the aqueous equilibrium [Ru(C5H7O2)(H2O)4]²⁺ + C5H7O2⁻ ⇌ [Ru(C5H7O2)2(H2O)2]⁺ + 2 H2O, ligand, in any protonation state: acetylacetonate by ωB97M-V/C-PCM//B3LYP-D4 with no outer waters (remark: the same calculation in ωB97M-V/SMD missed its lab check) => log K for binding at 25 °C 30.6
[Co(C3H4N2)(H2O)5]³⁺(aq) + C3H4N2(aq) ⇌ [Co(C3H4N2)2(H2O)4]³⁺(aq) + H2O, ligand, in any protonation state: imidazole by ωB97M-V/SMD//B3LYP-D4 with 12 explicit outer waters (remark: this method missed its lab check; the method's mean absolute error on like measurements is 2.5 log units; a species may have a lower form) => log K for binding at 25 °C 2.6, Δ_rG° at 25 °C -15.0 kJ mol⁻¹
[Ru(C6H5N3)(H2O)5]³⁺(aq) + C6H5N3(aq) ⇌ [Ru(C6H5N3)2(H2O)4]³⁺(aq) + H2O, ligand, in any protonation state: benzotriazole by PBE0-D3(BJ)/SMD//B3LYP-D4 with 12 explicit outer waters (remark: the same calculation in ωB97M-V/SMD missed its lab check; the method's mean absolute error on like measurements is 3.3 log units; a structure keeps a stray imaginary mode) => log K for binding at 25 °C 7.6
reaction of aqueous [Ag(H2O)5]⁺ with Br⁻ yielding dissolved [AgBr(H2O)2] plus 3 H2O by ωB97M-V/SMD//B3LYP-D4 with no outer waters (remark: this method missed its lab check; the method's mean absolute error on like measurements is 9.3 log units; a structure keeps a stray imaginary mode) => log K for binding at 25 °C 12.9, Δ_rG° at 25 °C -73.7 kJ mol⁻¹
formation of [Pb(C3H2O4)2(H2O)]²⁻ from [Pb(C3H2O4)(H2O)3] and C3H2O4²⁻ with release of 2 H2O in aqueous solution, ligand, in any protonation state: malonate by DLPNO-CCSD(T)/CBS//B3LYP-D4 plus ωB97M-V/SMD solvation with no outer waters (remark: the same calculation in ωB97M-V/SMD missed its lab check; the method's mean absolute error on like measurements is 9.5 log units) => log K for binding at 25 °C 9.6
reaction [Y(C2H4NO2)(H2O)6]²⁺ + C2H4NO2⁻ ⇌ [Y(C2H4NO2)2(H2O)4]⁺ + 2 H2O in aqueous solution, ligand, in any protonation state: glycinate by PBE0-D3(BJ)/SMD//B3LYP-D4 with 12 explicit outer waters (remark: the same calculation in ωB97M-V/SMD missed its lab check; the method's mean absolute error on like measurements is 3.3 log units) => log K for binding at 25 °C 4.6
the aqueous equilibrium [Au(C2H3O2)(H2O)] + C2H3O2⁻ ⇌ [Au(C2H3O2)2]⁻ + H2O, ligand, in any protonation state: acetate by r2SCAN-D4/SMD//B3LYP-D4 with 12 explicit outer waters (remark: the same calculation in ωB97M-V/SMD missed its lab check; the method's mean absolute error on like measurements is 2.9 log units) => log K for binding at 25 °C 0.9
the aqueous equilibrium [Cr(H2O)6]³⁺ + C2H7NO ⇌ [Cr(C2H8NO)(OH)(H2O)4]³⁺ + H2O, ligand, in any protonation state: ethanolamine by PBE0-D3(BJ)/SMD//B3LYP-D4 with no outer waters (remark: the same calculation in ωB97M-V/SMD missed its lab check; the method's mean absolute error on like measurements is 10.0 log units) => log K for binding at 25 °C 11.5